With HSE06, we obtain for L-antimony(III) oxide fluoride a calculated least direct gap of 4.56 eV.

With r2SCAN, we obtain for TaNbN in P31m a shear modulus of 148.9 GPa and a Young's modulus of 381 GPa.

Calculations on NaGaH3 in P-3 with r2SCAN yield a formation energy of -0.1 eV per atom.

Calculations on Ce<sub>5</sub>Pa in I4<sub>1</sub>/amd with r2SCAN yield a density of 10.19 g/cm³, an energy above competing phases of 30 meV/atom, a cohesive energy of 4.34 eV/atom and a states at Fermi level of 1.72 per eV per atom.

With r2SCAN, we obtain for Ba4Zn2Ta2O11 in I4/mmm a volume of 14 Å³ per atom.

With HSE06, we obtain for Cs2AlF5 in P4/mmm a calculated least direct gap of 7.91 eV.

Calculations on AcNbO<sub>4</sub> in I4<sub>1</sub>/a with HSE06 yield a volume of 15 Å³ per atom.

Calculations on LiMg<sub>2</sub>Pt in Fm-3m with PBE yield a magnetic moment of 0.0 μB per atom.